Task: estimate the DFT (r2SCAN) result for Th2SbN2 (space group I4/mmm, #139).
Answer: electrons per atom (filled shells, Th 6d) 1.9, band centre from the Fermi level (filled shells, Th 6d) -3.14 eV, electrons per atom (filled shells, Th 5f) 0.6, band centre from the Fermi level (filled shells, Th 5f) -1.95 eV, electrons per atom (filled shells, Sb 5s) 1.7 and band centre from the Fermi level (filled shells, Sb 5s) -8.49 eV